First-principles data

Calculations on La8P3Se4S (R-3m, rhombohedral) with r2SCAN+rVV10 yield a nearest neighbours (La–P) of 2.95 Å, a nearest neighbours (La–S) of 2.97 Å and a nearest neighbours (La–Se) of 3.07 Å. Calculations on BaPtGa2 (Cmcm) with r2SCAN meta-GGA yield a formation energy of -0.8 eV per atom. With r2SCAN meta-GGA, we obtain for V12Si3P (Pmmm) a log moment slope with log volume of -0.98 and a hydrostatic bulk modulus of 209 GPa. Calculations on Si(PO4)(OH) (C2/c, monoclinic) with r2SCAN shifted to the HSE06 gap yield a refractive index at long wavelengths of 1.65, an electronic permittivity of 2.71, a refractive index at 589 nm of 1.66, a birefringence at long wavelengths of 0.036, a birefringence at 589 nm of 0.036 and a Abbe number of 100. Calculations on Sr2LuNbO6 (P21/c) with r2SCAN meta-GGA yield a distance to the next valence band of 0.00 eV. With r2SCAN meta-GGA, we obtain for La2Ni2Al (C2/c) a quadrupole coupling size (Ni) of 27.2 MHz, a highest NQR line (Ni) of 13.6 MHz, a field gradient Vzz (Al) of -0.77 ×10²¹ V/m², a field gradient's asymmetry (Al) of 0.32, a quadrupole coupling size (Al) of 2.71 MHz and a highest NQR line (Al) of 0.798 MHz. With r2SCAN meta-GGA, we obtain for Pb2(PO4)I (P21/c) a formation energy of -1.8 eV per atom. With r2SCAN meta-GGA, we obtain for Ti3NiIr2Al3 (P-62m, hexagonal) (remark: metallic, and in good metals electrons carry most of the heat) a bulk over shear modulus of 1.94, a longitudinal sound speed of 6.09 km/s, a transverse sound speed of 3.37 km/s, a mean sound speed of 3.75 km/s, a Debye temperature of 456 K and a minimum lattice thermal conductivity of 1.2 W/(m K). Calculations on CsCuAm2S4 (Cmcm, orthorhombic) with r2SCAN+rVV10 yield a band centre from the Fermi level (filled shells, Am 5f) of -0.70 eV, an electrons per atom (filled shells, S 3p) of 4.6 and a band centre from the Fermi level (filled shells, S 3p) of -3.02 eV. With r2SCAN meta-GGA, we obtain for RbLiGaF6 (Imma, orthorhombic) a formation energy of -2.6 eV per atom. With r2SCAN meta-GGA, we obtain for BaAu4Si (Cmcm, orthorhombic) a nearest neighbours (Au–Si) of 2.52 Å and a nearest neighbours (Ba–Au) of 3.21 Å. With r2SCAN+rVV10, we obtain for K2CeThSe4 (P2/m, monoclinic) a magnetic moment of 0.0 μB per atom. Calculations on TmPtSi (Pnma, orthorhombic) with r2SCAN meta-GGA yield a field gradient Vzz (Si) of 2.57 ×10²¹ V/m² and a field gradient's asymmetry (Si) of 0.16. With r2SCAN+rVV10, we obtain for C6H16ClN (P31c, trigonal) an electron density of states mass of 5.8 m_e, an effective density of conduction states at 300 K of 3.5e+20 per cm³, a distance to the next conduction band of 0.53 eV, a hole mass of 2.2 m_e, a hole density of states mass of 11 m_e and an effective density of valence states at 300 K of 9.6e+20 per cm³. With r2SCAN + SOC, we obtain for MgNbRuIn (F-43m) a valence spin splitting of 0.00 meV, a conduction spin splitting of 0.00 meV and a conduction spin splitting coefficient α of 0.11 eV Å. Calculations on ThV2O6 (C2/m) with r2SCAN+U yield an other spins edge below the valence band top of 1.68 eV and an other spins edge above the conduction band bottom of 0.75 eV.